orthorhombic Fe6AlSi5 (No. 71), (001) surface, 17.5 Å thick layer
functional: DFT-r2SCAN
remark: doubtful: it includes the strain energy of another functional's geometry
surface energy: 2.32 J/m²

orthorhombic AgInS2 (No. 31), (100) surface, 6.2 Å thick layer
functional: PBEsol+D3(BJ)
remark: doubtful: it includes the strain energy of another functional's geometry
surface energy: 0.60 J/m²

VPd2NiGe2 (P21/m), (100) surface, 12.4 Å film
functional: DFT-HSE06
remark: doubtful: it includes the strain energy of another functional's geometry
surface energy: 0.94 J/m²

trigonal BaVAsO6 (No. 149), (11-20) surface, 10.0 Å thick layer
functional: DFT-PBEsol
surface energy: 0.33 J/m²

SrLaCuSe3 (P21/m), (010) surface, 8.2 Å film
functional: DFT-r2SCAN
surface energy: 0.69 J/m²

hexagonal NaSrBi (No. 189), (10-10) surface, 14.4 Å thick layer
functional: PET-OMAD-S (machine-learned potential)
surface energy: 0.55 J/m²

tetragonal Co4Zn (No. 87), (110) surface, 3.9 Å thick layer
functional: DFT-PBEsol
surface energy: 2.93 J/m²

tetragonal AgZn2BO4 (No. 121), (100) surface, 9.5 Å thick layer
functional: DFT (LDA)
remark: doubtful: it includes the strain energy of another functional's geometry
surface energy: 1.80 J/m²

La2YNi (P4mm), (110) surface, 9.8 Å film
functional: DFT-HSE06
remark: doubtful: it includes the strain energy of another functional's geometry
surface energy: 0.72 J/m²

monoclinic BiTeS (No. 12), (110) surface, 4.1 Å thick layer
functional: DFT (LDA)
remark: doubtful: it includes the strain energy of another functional's geometry
surface energy: 0.32 J/m²

Sc5Co2 (C2/c), (001) surface, 12.6 Å film
functional: r2SCAN+rVV10
remark: doubtful: it includes the strain energy of another functional's geometry
surface energy: 1.63 J/m²

monoclinic Sc2Ni6Si (No. 12), (001) surface, 10.7 Å thick layer
functional: DFT-HSE06
remark: doubtful: it includes the strain energy of another functional's geometry
surface energy: 1.55 J/m²

monoclinic Ba5Mg (No. 12), (100) surface, 13.6 Å thick layer
functional: DFT-PBEsol
surface energy: 0.36 J/m²

tetragonal RhCo2Ni2Al5 (No. 123), (101) surface, 5.6 Å thick layer
functional: DFT-r2SCAN
remark: doubtful
surface energy: 2.49 J/m²

orthorhombic RuB2, (110) surface, 7.3 Å thick layer
functional: DFT (LDA)
remark: doubtful: it includes the strain energy of another functional's geometry
surface energy: 2.51 J/m²

monoclinic Pt2Ag5 (No. 12), (100) surface, 8.9 Å thick layer
functional: EAM (force field)
surface energy: 1.92 J/m²